Simulation summary

Formula  Case  Method  Remark  Core-level N 1s binding-energy shift (relative to N bonded to 2 C and Si in gaseous SiH2(NEt2)2) [eV]  Initial-state part of the N 1s shift (relative to N bonded to 2 C and Si in gaseous SiH2(NEt2)2) [eV]  Final-state (screening) part of the N 1s shift (relative to N bonded to 2 C and Si in gaseous SiH2(NEt2)2) [eV]
amorphous SiO2 with 4.1 OH per nm²  N atom (in a molecule with no bond to the surface; bonded to 2 C and Si) of intact adsorbed SiH2(NEt2)2, coverage 0.69 per nm²  r2SCAN ΔSCF on r2SCAN+rVV10 geometries  not checked against measurements; one small patch, and a learned potential made the glass; the surface is metastable, as it has a lower form  -0.02  0.70  -0.72